Computed values

Compound & Space group & Case & Method & Result \\
\hline
Cr3 In1 N1 & Pm$\bar{3}$m & - & PBE & D(E) averaged from about 0.2 eV below to about 0.2 eV above E$_{F}$ 1.163 states/eV per atom \\
nickel monosilicide & Pmmn & under uniaxial strain of -0.75% in the [100] direction & r2SCAN & D(E) averaged from about 0.2 eV below to about 0.2 eV above E$_{F}$ 0.253 states/eV per atom; mean carrier speed at the Fermi energy 6.144 10⁵ m/s; E$_{strain}$ 0.201 meV atom⁻¹; uniaxial tensile stress (negative in compression) -0.677 GPa \\